DFT results

Within r2SCAN meta-GGA, Y_Al at the inversion domain boundary with the IDB* structure on the (10-10) plane in aluminum nitride [P63mc] (charge state 0) is found to have a Bader charge of Y at the site nearest the fault plane of 1.98 e, a nearest-neighbor distance of Y on the site nearest the fault plane of 2.143 angstrom, a QTAIM charge of Y at a site remote from the fault of 1.97 e, an Y nearest-neighbour distance far from the fault plane of 2.152 angstrom and a relaxation volume at a bulk-like site far from the fault plane of 12.8 Å^3.

An Er-for-Si substitution in β-silicon nitride (charge state -1) was studied in HSE06 hybrid DFT (remark: its small supercell probably lowers the symmetry), where its erbium–nitrogen distance for the 2 closest nitrogen neighbors equals 2.08 angstrom, its longitudinal force constant ΦL(Er–N) for the 2 N atoms nearest to Er equals 16.5 eV/Å², its Er–N distance (3rd nearest N atom) equals 2.08 angstrom, its Er–N bond-stretching force constant k (3rd closest N atom) equals 15.7 eV/Å², its separation between erbium and its 4th closest neighboring nitrogen atom equals 2.10 angstrom and its k_stretch(Er–N) for the 4th nearest N equals 14.6 eV/Å².

The reaction Te (adatom) + Ge (top layer) → Te (top layer) + Ge (adatom) (an adatom's exchange into the top layer) on clean Si(001)-2×1 terminated by a monolayer of Ge (2.36 nm² surface cell) was studied in rev-vdW-DF2//r2SCAN+rVV10 (remark: not checked against measurements), where its net energy change on reaction, ΔE equals -0.47 eV.

the gas-phase reaction VO(NEtMe)3 → VO(NEtMe)2 + NEtMe was studied in a collision-limit estimate on ωB97M(2)//PBE0-D3(BJ) (remark: not checked against measurements), where its log10(k∞,max/s⁻¹) at 200 °C equals -13.2, its log10(k∞,max/s⁻¹) at 300 °C equals -7.2 and its log10(k∞,max/s⁻¹) at 400 °C equals -3.0.

Within PBEsol + Boltzmann transport with a constant mean free path, KCu2Se2 [I4/mmm] (r2SCAN structure) (remark: the same calculation in r2SCAN missed its lab check; so anisotropic that a polycrystal's value can lie far from the mean) is found to have a low-field ordinary Hall constant at 295 K for a field applied along the a direction (positive if hole-like) of 6.10 ×10⁻¹⁰ m³/C, a low-field ordinary Hall coefficient RH at 295 K for B ∥ c of 2.04 ×10⁻¹⁰ m³/C and an ordinary Hall coefficient R0 in the weak-field limit at 295 K, averaged over directions (negative for electron-like carriers) of 4.75 ×10⁻¹⁰ m³/C.

An O atom (bonded to 2 In, 1 Ga and 1 Zn; 3.70 Å from the defect) at an O vacancy (charge +2; the missing O was bonded to 2 In and 2 Ga; nearest metals Ga at 2.3 Å, In at 2.3 Å, Ga at 2.6 Å, In at 2.6 Å and In at 3.4 Å) in amorphous InGaZnO_x (In/Ga/Zn molar ratio 4/2/3) was studied in r2SCAN meta-GGA (remark: such values missed their lab check; a learned potential made the glass; the sign means little, as η is near 1), where its NQCC C_Q for ¹⁷O equals 2.45 MHz and its η (EFG) equals 0.93.

Within ωB97M-V//ωB97X-D3(BJ), the gas-phase dissociative ionization e⁻ + TiCl(OH)2 → TiCl(OH) + OH⁺ + 2 e⁻ (remark: not checked against measurements) is found to have an Eth (thermochemical, 0 K) of 17.96 eV.

Ni at a substitutional site in diamond cubic silicon (charge +1, spin 1/2, about C3v symmetry, nucleus: Si with 4 Si at 2.35 to 2.36 Å, 5.87 Å from the atom with the most spin, mean of 3 alike) was studied in PBEsol on HSE06 geometries (remark: sensitive to the k-mesh; the isotropic part lacks core polarization), where its isotropic HFCC of ²⁹Si equals -12.8 MHz and its anisotropic ²⁹Si hyperfine constant b (A∥ = a + 2b) equals -3.79 MHz.

the gas-phase dissociative ionization e⁻ + AsH(OMe) → AsH⁺ + OCH3 + 2 e⁻ was studied in ωB97M-V//ωB97X-D3(BJ) (remark: not checked against measurements), where its Eth (thermochemical, 0 K) equals 12.19 eV.

Pt(CH3)3Cp adsorbed on Si-terminated PtSi(011) (axes b < a < c) was studied in r2SCAN+rVV10//rev-vdW-DF2 (remark: the same calculation in rev-vdW-DF2 missed its lab check on binding energies), where its Gibbs adsorption energy within the harmonic approximation at 200 °C and 10 Pa equals 0.33 eV, its Gibbs adsorption energy within the harmonic approximation at 300 °C and 10 Pa equals 0.61 eV and its Gibbs adsorption energy within the harmonic approximation at 400 °C and 10 Pa equals 0.89 eV.

Within LDA on r2SCAN+rVV10 geometries, Sn-for-Al substitution at the (11-20) 180° domain wall of wurtzite-structure AlN (armchair IDB, q = +1, 1 defect per 107 Å² of wall, rigid planar wall motion) (remark: not checked against measurements; uncorrected for its images' field, which can attract the wall) is found to have an Eb (wall step through the defect, easier direction) of 1.832 eV, a migration barrier for the domain-wall step through the defect, harder direction of 1.832 eV, an overall activation energy for the domain wall to cross the defect, easier direction of 2.062 eV and an overall activation energy for the domain wall to cross the defect, harder direction of 2.062 eV.

anatase TiO2 with 1 Ba for Ti and 2 Ta for Ti in 16 formula units (lowest arrangement found, stress-free, space group P1, the ideal anatase cell's axes a ≤ b) was studied in GGA-PBEsol (remark: the same calculation in PBEsol on the r2SCAN+rVV10 structure missed its lab check), where its optical relative permittivity parallel to a equals 6.06, its high-frequency relative permittivity ε∞ in the b direction equals 6.12 and its high-frequency dielectric constant along c equals 5.52.

gaseous Ru(CO)2(OH2) (name: aquadicarbonylruthenium) was studied in ωB97M-V//ωB97X-D3(BJ) (remark: not checked against measurements), where its adiabatic ionization energy (AIE) equals 6.58 eV.

Within DD-PBE0, N_O in amorphous In-Ga oxide (In:Ga = 1:2) (former O site (4 × Ga, originally 1.88, 1.94, 2.03, 2.07 Å), EF at CB edge, vs. 1/2 N2 and 1/2 O2) (remark: a learned potential made the glass; not checked against measurements, and a related check on crystals missed; a single hole may be bound too weakly; one site in one model) is found to have an energy required to form the defect in charge state 0 of 5.25 eV.

Ca3Pd [Pnma] (after r2SCAN structural relaxation, unit cell with c < a < b) was studied in r2SCAN meta-GGA, where its specific Sharvin conductance, (001) plane equals 0.302 ×10¹⁵ S/m², its specific Sharvin conductance, (100) plane equals 0.279 ×10¹⁵ S/m², its specific Sharvin conductance, (010) plane equals 0.231 ×10¹⁵ S/m², its specific Sharvin conductance, (110) plane equals 0.267 ×10¹⁵ S/m², its specific Sharvin conductance, (101) plane equals 0.282 ×10¹⁵ S/m² and its specific Sharvin conductance, (011) plane equals 0.283 ×10¹⁵ S/m².

A W-for-Al substitution in zinc-blende aluminum phosphide [F-43m] (q = +1, S = 2/2, without phonon–carrier scattering, n_def = 1×10²⁰ cm⁻³) was studied in HSE06 (partly with r2SCAN force constants) + T-matrix and Boltzmann transport (remark: the same calculation in r2SCAN missed its lab check on dopants that give free carriers; the defect's scattering is probably a little low; leaves out scattering by the defect's spin or reorientation), where its loss of lattice thermal conductivity (LTC) at 300 K equals 65 % and its excess thermal resistivity at 300 K equals 18 m K/kW.

Bis(ethylcyclopentadienyl)ruthenium adsorbed on a full inhibitor layer of trimethoxy(propyl)silane (bound by Si(nPr)(OMe)3 → SiC5H13O2* + CH2O* + ½ H2; 2.0 per nm²), less one molecule per cell, on clean Mo(110) (10 Pa gas pressure, 1.54 nm² cell) was studied in transition-state theory on rev-vdW-DF2//r2SCAN+rVV10 (remark: not checked against measurements; with estimated vibrations), where its log10 θ_mol,eq (fractional, non-reactive) at 250 °C equals 0.0.

Interstitial F in quartz (silica) [P3221] (charge-state-specific ground-state geometry) was studied in r2SCAN meta-GGA (remark: not checked against measurements), where its relaxation volume in charge state 0 equals 22.4 Å^3.

Within PBEsol ΔSCF on r2SCAN+rVV10 geometries, a C atom (in C5H9O2; bonded to 4 C) of reacted tBuCOOH (split into C5H9O2 (on Ti) and H (on Ti)) on bare TiN(100) (coverage 0.86 per nm²) (remark: its lab check passed, but had no case like this; other products may be lower; the hole is probably overscreened in this small cell; a charge-transfer final state, so the main line may lie higher) is found to have a BE(C 1s) relative to the Fermi edge with single-line experimental calibration of 286.19 eV.

A Zn atom (bonded to 4 O at 1.89 to 2.16 Å) in amorphous InGaZnO_x (In/Ga/Zn molar ratio 2/1/1) (defect-free quenched configuration #2) was studied in r2SCAN with semicore states (remark: such values missed their lab check; a learned potential made the glass), where its ⁶⁷Zn quadrupolar coupling constant C_Q equals 32.4 MHz.

Within RPBE//r2SCAN+rVV10, the reaction AsH3(g) → AsH2* + H* (dissociative adsorption) at the two atoms of one dimer (bare Si and bare Si) on clean Si(001)-(2×1) with one P atom in the nearest equivalent top-layer site not bonded to the reaction site (2.36 nm² surface cell) (remark: not checked against measurements) is found to have a ΔE_rxn from the separated reactants to the product of -1.94 eV.

Within transition-state theory on rev-vdW-DF2//r2SCAN+rVV10, dichlorobis(cyclopentadienyl)hafnium adsorbed on a full inhibitor layer of bis(dimethylamino)dimethylsilane (bound by SiMe2(NMe2)2 → SiC4H12N* + C2H6N*; 1.3 per nm²), less one molecule per cell, on bare W(110) (1.48 nm² cell) (remark: not checked against measurements; with estimated vibrations) is found to have an Arrhenius activation energy Ea,des for desorption of the intact molecule, T = 250 °C of 1.70 eV, a log10[k_des,mol (s⁻¹)] at 150 °C of -1.6, a log10[k_des,mol (s⁻¹)] at 250 °C of 2.3 and a log10[k_des,mol (s⁻¹)] at 350 °C of 5.0.

Within r2SCAN+rVV10, a Cl atom (bonded to Ta; Cl-Ta 2.26 Å; one of 2 alike) of intact adsorbed TaCl5 on clean amorphous InGaZnO4 (at a coverage of 0.86/nm²) (remark: one small patch, and a learned potential made the glass; partly dissociated, with a bond stretched by over 18%; a bond of the surface opens) is found to have a height above the topmost non-hydrogen atom of the adsorbate-free surface of 2.5 angstrom.

Ge-Si bond breaking by F⁻(aq) in SiGe modeled as a GeH(SiH3)F-SiH3 cluster (3 extra explicit H2O, [etchant] = 1 M, associative pathway) was studied in LC-ωPBE-D3(BJ)/SMD//B3LYP-D4 (remark: this method missed its lab check; no saddle was found, so a constrained structure stands in for it), where its Gibbs energy of the second transition state relative to the separated reactants (Ge-O forms and Ge-Si breaks, 25 °C) equals 162.4 kJ/mol.

Within rev-vdW-DF2, the dissociation of adsorbed CHCHCHCCH into adsorbed CHCHCHC and CH on the Si-terminated CoSi2(111) surface (remark: this method missed its lab check; the surface itself rearranges) is found to have a forward barrier Ea,fwd, referenced to the adsorbed reactant of 2.08 eV.

An In atom (bonded to 6 O; 3.45 Å from the defect) at interstitial H (charge +1; as a hydroxyl; nearest metals In at 2.4 Å, In at 2.6 Å, In at 2.8 Å, In at 2.9 Å and In at 3.4 Å) in amorphous InGaZnO_x (In/Ga/Zn molar ratio 3/1/2) was studied in r2SCAN meta-GGA (remark: such values missed their lab check, which had only other elements; a learned potential made the glass), where its ¹¹⁵In NMR quadrupolar coupling parameter C_Q equals 203 MHz and its η (EFG) equals 0.40.

GaN in the NaCl (B1) structure containing 16.7% magnesium and 16.7% silicon on the metal sites (fully relaxed, single Ga32Mg8Si8N48 SQS) was studied in r2SCAN+rVV10 (remark: this method missed its lab check), where its energy referenced to the wurtzite polymorph equals 675.2 meV per formula unit.

Within PBEsol on HSE06 geometries, interstitial O next to interstitial O in HfZrO4 [Pc] (polar orthorhombic phase, Hf and Zr in alternate (001) planes, charge -1, spin 1/2, about C1 symmetry, nucleus: Hf with 7 O at 2.06 to 2.24 Å, 2.06 Å from the atom with the most spin) (remark: this charge is never the stable one) is found to have a net spin within the atom's Voronoi cell of -0.006 electrons.

An O-for-F substitution paired with interstitial H in fluorite calcium fluoride (charge-state-specific ground-state geometry) was studied in DD-r2SCAN (remark: the pair may not be bound; not checked against measurements), where its minimum principal component of the elastic dipole tensor, charge state +2, Fermi level at the valence band maximum (positive for expansion) equals 7.9 eV, its P2 (principal elastic dipole components ordered P1 ≤ P2 ≤ P3, positive = expansive), q = +2, EF = E_VBM equals 9.0 eV and its maximum principal elastic dipole, charge +2, EF − E_VBM = 0 (positive for expansion) equals 11.4 eV.

Within ωB97M-V//ωB97X-D3(BJ), the gas-phase dissociative ionization e⁻ + TeMe → Te + CH3⁺ + 2 e⁻ (remark: not checked against measurements) is found to have an Eth (thermochemical, 0 K) of 12.00 eV.

Within ωB97X-D3(BJ), the transition state for the gas-phase ligand-exchange reaction Pt(CH2CHCH2)2 + AlCl3 → Pt(CH2CHCH2)Cl + Al(CH2CHCH2)Cl2 (step 1 of 2 on the singlet surface) is found to have an Al–C separation for the bond created by the reaction of 2.07 angstrom and a Mayer bond order (MBO) of the Al–C bond created during the reaction of 0.74.

the gas-phase reaction WF6 + H2O → WF5(OH) + HF was studied in r2SCAN-D4//PBE0-D3(BJ) (remark: not checked against measurements), where its reaction enthalpy ΔHr at T = 298 K equals 21.3 kJ mol⁻¹.